* (0001)-oriented alpha-quartz silicon dioxide surface, 10.9 Å thick film: PW91 CBM depth below vacuum 4.22 eV; vs measured: SiO2 (amorphous): electron affinity 0.9 eV (298 K)
* zinc-blende SnGe, Ga-for-Sn substitution, site fraction 1/16: DFT-PBEsol (remark: doubtful) near-Fermi-level density of states (DOS, window half-width ≈ 0.4 eV) 0.118 states/eV per atom
* PbCdSeTe (R3m), neutral Li interstitial, vs. pure elements, 28 atoms/cell: PET-OMat-S (machine-learned potential) formation energy E<sub>f</sub> -0.99 eV
* RuCuAl<sub>4</sub> (P4/mmm): DFT-PBE near-Fermi-level density of states (DOS, window half-width ≈ 0.2 eV) 0.464 states/eV per atom
* GeCrTe<sub>3</sub>, neutral vacancy on the Cr sublattice in a sheet, 30 atoms/cell: DFT-PBEsol (remark: doubtful: the moment doesn't fit the electron count, so bands are partly filled on this k-mesh) total spin magnetic moment of the cell 13 Bohr magnetons, largest atomic spin magnetic moment 2.960 Bohr magnetons
* aluminium diboride (AlB<sub>2</sub>) (P6/mmm), Fe-for-Al substitution, site fraction 1/8: DFT-PBEsol near-Fermi-level density of states (DOS, window half-width ≈ 0.4 eV) 0.182 states/eV per atom
* iron monosilicide (FeSi), (001) film, thickness of about 9 Å, with substitution of the outermost Fe by Ru: DFT-PBEsol calculated bandgap 0.00 eV
* Ta<sub>8</sub>BC<sub>3</sub> (P422): DFT-r2SCAN mass density 15.82 g/cm3, average distance from each atom to its closest neighbor 2.412 Å, a-axis lattice constant 5.607 Å, lattice parameter c 4.988 Å, mean separation ⟨d⟩ between boron and its 10 closest neighbors 2.452 Å, mean separation ⟨d⟩ between carbon and its 10 closest neighbors 2.433 Å
* Ag<sub>3</sub>In<sub>2</sub>BiO<sub>6</sub> (C2/m): DFT-PBEsol E<sub>form</sub> -0.97 eV atom⁻¹
* (010)-oriented BiSbSTe<sub>2</sub> surface (C2/m), 8.4 Å thick film: DFT-PBE CBM depth below vacuum 4.04 eV
* (010)-oriented Nb<sub>3</sub>AsP<sub>2</sub> surface (Imm2), 15.2 Å thick film: PET-OMat-S (machine-learned potential) γ<sub>surf</sub> 2.32 J m-2
* MoSSe (P-3m1), sheet, 4-layer: PBE+D3(BJ) ionization energy 5.30 eV